Calculated properties

Compound; Space group; Functional; Remark; Lowest optical phonon at the zone centre (negative if imaginary) [cm⁻¹]
Tl2MnFCl3; Immm; PBEsol; not the ground state; 25.77